DFT results

ordered ZnSe0.25S0.75 (P-43m), point defect As_i, ordered alloy
functional: DD-RSH-CAM
remark: the guest may have taken a host atom's site
As–S nearest-neighbour bond length for charge +3: 2.28 Å